Within DFT (r2SCAN), rhombohedral AlCd2O6Ta [R3] is found to have a magnetization M of 0.00 Bohr magnetons per atom. Within DFT (r2SCAN), orthorhombic Hg5Rh12Sc9 [Cmmm] is found to have a ρ_calc of 9.86 g cm⁻³, an energy above the convex hull of competing phases of 48 meV/atom, an atomisation energy per atom of 4.75 eV/atom and a N(EF) of 0.32 per eV per atom. monoclinic Cr3O5Rb [C2/m] was studied in DFT (r2SCAN), where its incompressibility equals 124 GPa. Within DFT (r2SCAN), rhombohedral LiMgO6SbTi [R3] is found to have a ΔHf of -2.51 eV/atom. CuGaSi2O6 [C2/c] was studied in the study of doping limits (r2SCAN, against HSE06's band edges), where its VBM-referenced Fermi energy at the hole-doping limit equals 0.09 eV and its CBM energy minus n-type Fermi-level pinning energy equals 2.70 eV. Within DFT (r2SCAN), hexagonal gadolinium oxide is found to have an incompressibility of 145 GPa. Experiment gives Gd2O3 (cubic C-type, Ia-3) a bulk modulus of 134 GPa (pressure derivative fixed at 4). perovskite CrInO3 was studied in r2SCAN+U, where its cell volume per atom equals 10.5 Å^3/atom. tetragonal InCl (indium(I) chloride) [I-42m] was studied in r2SCAN+rVV10, where its ΔHf equals -0.98 eV/atom. Measurements on InCl (P213) find a formation enthalpy of -186 kJ/mol (298 K). Within r2SCAN+rVV10, monoclinic Ta2O5 (tantalum pentoxide) [C2/m] is found to have an area-averaged γ of the equilibrium crystal shape (ECS) of 0.68 J m-2, a Wulff area fraction of the main facet family of 39 %, a Wulff shape flatness of 1.14, an elongation of the equilibrium crystal shape of 1.05, an equilibrium morphology sphericity of 0.88 and a formation energy at a particle size of 5 nm of -2.918 eV/atom. Within hybrid DFT (HSE06), orthorhombic Bi2O3 (bismuth oxide) [Pbcn] is found to have a calculated bandgap of 2.97 eV. In the lab, Bi2O3 (α, monoclinic, P21/c) shows a band gap of 2.85 eV. monoclinic ScOF [P21/c] (start: r²SCAN) was studied in G₀W₀@r2SCAN, where its minimum direct G0W0 band gap (r2SCAN starting point) equals 7.58 eV and its minimum direct gap minus fundamental gap from G0W0 on top of r2SCAN equals 0.12 eV. Within r2SCAN+rVV10, monoclinic In2MgP4Si [Pc] is found to have a ρ_calc of 3.66 g cm⁻³, an energy above the convex hull of competing phases of 10 meV/atom and an atomisation energy per atom of 3.69 eV/atom. Sr2Ni [P-3m1] was studied in r2SCAN+rVV10, where its ρ_calc equals 3.52 g cm⁻³, its energy above the convex hull of competing phases equals 10 meV/atom, its atomisation energy per atom equals 2.94 eV/atom and its N(EF) equals 0.49 per eV per atom. Within DFT (r2SCAN), triclinic S24Sc23Se24Tl [P1] is found to have a calculated bandgap of 0.87 eV. Within DFT (r2SCAN), orthorhombic AgBaKSnTe4 [I222] is found to have a cell volume per atom of 34.1 Å^3/atom. Within DFT (r2SCAN), a (010) slab of monoclinic F2Mg3Nb4O12 [C2/c] is found to have an E_surf of 0.82 J m-2.